First-principles data

## Lu2ZnS4 in Fd-3m
PET-OMat-S+D3(BJ) (machine-learned potential) results
min. optical phonon freq. at Γ (imag. as negative): 48.40 cm^-1

## monoclinic Cd2S6SeTeZn6 in Pm, (100)-plane biaxial strain: +2%
DFT (LDA) results
harmonic average of the effective mass of holes over crystal directions: 0.264 m0